Simulation summary

WO3 (P6mm, no. 183) | HSE06 | magnetic moment per atom: 0.0 μB/atom
YSc2Si2 (Pmc21) | r2SCAN (remark: the magnetic order is undecided) | magnetic moment per atom: 0.1 μB/atom
AgGaO2 (I-42d, no. 122) | HSE06 | magnetic moment per atom: 0.0 μB/atom
Ti2Ni3Sn2 (P-4m2, no. 115) | PBE | magnetic moment per atom: 0.0 μB/atom
MnCo3NiGa3 (R-3m) | PBE | magnetic moment per atom: 0.7 μB/atom
Ba2CaMoO6 (I4/m, no. 87) | HSE06 | magnetic moment per atom: 0.0 μB/atom
NaNbS3 (R-3, no. 148) | r2SCAN+rVV10 | magnetic moment per atom: 0.0 μB/atom
K7As3 (Amm2, no. 38) | HSE06 | magnetic moment per atom: 0.0 μB/atom
Sr2Ir3Zn (P63/mmc) | r2SCAN (remark: the magnetic order is undecided) | magnetic moment per atom: 0.2 μB/atom
Li3Ca2Cu2As3 (P63/mmc, no. 194) | r2SCAN+rVV10 | magnetic moment per atom: 0.0 μB/atom
BaThO3 (Imma) | HSE06 | magnetic moment per atom: 0.0 μB/atom
TmCu4Au (F-43m, no. 216) | r2SCAN (remark: 4f moments left out) | magnetic moment per atom: 0.0 μB/atom
LiBe5H11 (C2221) | r2SCAN | magnetic moment per atom: 0.0 μB/atom
SrFeRhAs2 (I-4m2, no. 119) | r2SCAN | magnetic moment per atom: 0.0 μB/atom
Li2CoS2 (P-4m2, no. 115) | r2SCAN | magnetic moment per atom: 0.0 μB/atom
cubic double perovskite Pb2ScNbO6 | r2SCANh | magnetic moment per atom: 0.0 μB/atom
Lu4Mn (P-3m1, no. 164) | r2SCAN (remark: the magnetic order is undecided) | magnetic moment per atom: 0.0 μB/atom
BaRe2B6 (Immm, no. 71) | r2SCAN | magnetic moment per atom: 0.0 μB/atom
Rh3H8 (I4/mmm, no. 139) | r2SCAN | magnetic moment per atom: 0.0 μB/atom
Lu2MgB4O10 (P21/c, no. 14) | r2SCAN | magnetic moment per atom: 0.0 μB/atom
CsK2Au3As2 (R-3m) | r2SCAN+rVV10 | magnetic moment per atom: 0.0 μB/atom
Na2LiBe3As3 (P-6m2) | r2SCAN+rVV10 | magnetic moment per atom: 0.0 μB/atom
U2PtC2 (I4/mmm, no. 139) | r2SCAN | magnetic moment per atom: 0.6 μB/atom
CsPdF6 (R-3, no. 148) | r2SCAN+rVV10 | magnetic moment per atom: 0.1 μB/atom
Cs3IO(IO3)2 (P1, no. 1) | r2SCAN+rVV10 | magnetic moment per atom: 0.0 μB/atom
Ti2RuCu (Fm-3m, no. 225) | r2SCAN | magnetic moment per atom: 0.0 μB/atom
La2Rh3Ga (R-3m, no. 166) | r2SCAN | magnetic moment per atom: 0.0 μB/atom
Mn3CdN (Pm-3m, no. 221) | r2SCAN (remark: the magnetic order is undecided) | magnetic moment per atom: 2.1 μB/atom
YMgAu (P-62m) | PBE | magnetic moment per atom: 0.0 μB/atom
MnTcO3 (P-1) | r2SCAN+U | magnetic moment per atom: 0.0 μB/atom
CsCaBi (P4/nmm, no. 129) | r2SCAN+rVV10 | magnetic moment per atom: 0.0 μB/atom
rocksalt LaP | r2SCAN+rVV10 | magnetic moment per atom: 0.0 μB/atom